Computed values

Task: estimate the DFT-PBE result for Al2AsSb (R3m).
Answer: lowest zone-center optical phonon frequency (negative if imaginary) 59.94 cm⁻¹

Q: What does DFT-PBEsol give for SiGe (R3m) (+2.4% (0001) biaxial strain)?
A: The lowest zone-center optical phonon frequency (negative if imaginary) is 88.14 cm⁻¹.